Zn(i) migration in gallium(III) antimonide (GaSb) (No. 216) (zinc-blende, q=0) was studied in HSE06 hybrid DFT (remark: At the lowest form or the saddle a carrier is only weakly bound, and spreads over much of the supercell), where its migration barrier in all three dimensions equals 1.57 eV.
Within r2SCAN meta-GGA, the (001) surface of LaBi2O4I (P4/mmm) (ending in half a plane of I over Bi) is found to have an isotropic part of the surface stress tensor (positive for tension) of 0.5 N/m.